DFT results

compound & space group & method & result \\
\hline
Zr3TiS4Se4 & P3m1 & PBE+D3(BJ) & crystal density 4.771 g/cm3; mean nearest-neighbour distance 2.564 Å; unit-cell parameter a 3.633 Å; cell parameter along the c axis 23.32 Å; average nearest-neighbor distance at the 6-coordinate Zr site 2.610 Å \\
VNb$_2$CN$_2$ & P3m1, no. 156 & PBEsol & crystal density 7.562 g/cm3; mean nearest-neighbour distance 2.155 Å; unit-cell parameter a 2.905 Å; cell parameter along the c axis 8.318 Å; average nearest-neighbor distance at the 6-coordinate Nb site 2.205 Å \\